First-principles data

* CH3CH(O)CH2N(CH2)CH2 adsorbed on Ni-terminated δ-Ni2Si(100) (axes b < a < c): r2SCAN+rVV10//rev-vdW-DF2 (remark: the same calculation in rev-vdW-DF2 missed its lab check) formation energy (against CH4(g), NH3(g), H2O(g) and H2(g)) 4.14 eV